## BeMgGe2As4 (I-42m, no. 121)
r2SCAN meta-GGA results
E_form: -0.3 eV atom⁻¹

## Ca4RuN4 (P-1, no. 2)
GGA-PBEsol results
E_form: -0.7 eV atom⁻¹

## ScZr2 (I4/mmm, no. 139)
r2SCAN+SOC results
E_form: 0.1 eV atom⁻¹

## KTaSe2 (P-6m2, no. 187)
PET-OMat-S+D3(BJ) (machine-learned potential) results
E_form: -1.0 eV atom⁻¹

## LuIr3B2 (P6/mmm, no. 191)
r2SCAN+SOC results
E_form: -0.7 eV atom⁻¹

## BiGaO3 (R3c, no. 161)
DFT-LDA results
E_form: -1.8 eV atom⁻¹

## Zn2PbO4 (Fd-3m, no. 227)
MS2 results
remark: doubtful: it includes the strain energy of another functional's geometry
E_form: -1.2 eV atom⁻¹

## BaAlZn2Ga2 (P-3m1, no. 164)
optB88-vdW results
remark: doubtful: it includes the strain energy of another functional's geometry
E_form: -0.2 eV atom⁻¹